r2SCAN+rVV10 run on (101) face of α-cristobalite (SiO2) bearing 4.9 single silanols (≡Si–OH) per square nanometre, reaction O-SiH(NMe2)(OH)* + H2O → O-SiH(OH)2* + HNMe2 (co-reactant's ligand exchange; following O-H* + SiH(NMe2)3 → O-SiH(NMe2)2* + HNMe2 and then O-SiH(NMe2)2* + H2O → O-SiH(NMe2)(OH)* + HNMe2; the grafted Si is bonded to one O of the surface), 1.63 nm² cell (remark: so low a frequency is only rough) finished: lower limit for the imaginary reaction-coordinate frequency of the activated complex = 165 cm⁻¹
r2SCAN+rVV10 run on germanium (100) surface in the 2×1 reconstruction with one hydrogen atom at each end of every dimer, etch step (*Ge)2(*GeH)Ge(OH) + H2O(g) + H2O(g) → (*Ge)(*GeH)Ge(OH)2 + *GeH + H2O(g) (H2O breaking the Ge-Ge back bond, with a second H2O as the proton's relay), 1.28 nm² cell finished: lower limit for the imaginary reaction-coordinate frequency of the activated complex = 885 cm⁻¹
r2SCAN+rVV10 run on monoclinic HfO2(-111) hydroxylated to 2.3 terminal OH/nm² and 2.3 bridging OH/nm², reaction O-H* + O-WF5* → (O)2WF4* + HF (later ligand exchange; following O-H* + WF6 → O-WF5* + HF; the grafted W is bonded to two O of the surface), 1.31 nm² cell (remark: so low a frequency is only rough) finished: lower limit for the imaginary reaction-coordinate frequency of the activated complex = 88 cm⁻¹
r2SCAN+rVV10 run on silicon (100) surface in the 2×1 reconstruction with one chlorine atom at each end of every dimer, etch step Cl2(g) → Cl (on the site's neighbour Si and the site's own Sn) + Cl (on the site's own Sn), with the surface's Si-Sn (the named bond) parted (the first reaction of Cl2 near the Sn-Si back bond of (*Si)2SnCl2; once the site has reacted with 1 Cl2; Sn in place of the reacting Si atom), 1.18 nm² cell (remark: includes the strain of a crowded layer; so low a frequency is only rough) finished: lower limit for the imaginary reaction-coordinate frequency of the activated complex = 41 cm⁻¹
r2SCAN+rVV10 run on hydroxylated α-Al2O3(0001) with 15.3 bridging OH per nm², reaction O-H* + Ti(C5Me5)(OMe)3 → O-Ti(C5Me5)(OMe)2* + MeOH (first ligand exchange), 1.37 nm² cell (remark: so low a frequency is only rough) finished: lower limit for the imaginary reaction-coordinate frequency of the activated complex = 71 cm⁻¹